Computed values

We ran MACE-MPA-0 (machine-learned potential) on KLiO (R3m) and found that its stiffness matrix element C11 is 78.88 GPa, its stiffness matrix element C12 is 20.46 GPa, its stiffness matrix element C13 is 13.66 GPa, its stiffness matrix element C33 is 97.30 GPa and its stiffness matrix element C44 is 0.34 GPa. We ran BEEF-vdW on BrF2Na (P6_3/mmc) (remark: doubtful: the cell is unstable against strain in DFT) and found that its stiffness matrix element C11 is 35.60 GPa, its stiffness matrix element C12 is 12.04 GPa, its stiffness matrix element C13 is 19.61 GPa, its stiffness matrix element C33 is 75.10 GPa and its stiffness matrix element C44 is -3.53 GPa. We ran DFT (PBEsol) on CN3RuTi3 (R3m) (remark: doubtful: the cell is unstable against strain in DFT) and found that its stiffness matrix element C11 is 411.5 GPa, its stiffness matrix element C12 is 204.3 GPa, its stiffness matrix element C13 is 167.7 GPa, its stiffness matrix element C33 is 373.2 GPa and its stiffness matrix element C44 is -32.20 GPa. When Bi2Mg4NaSb (P4/mmm) is calculated with SevenNet-l3i5 (machine-learned potential) (remark: doubtful: the cell is unstable against strain in DFT), the stiffness matrix element C11 is 29.50 GPa, the stiffness matrix element C12 is 13.08 GPa, the stiffness matrix element C13 is 14.44 GPa, the stiffness matrix element C33 is 31.03 GPa and the stiffness matrix element C44 is -34.66 GPa.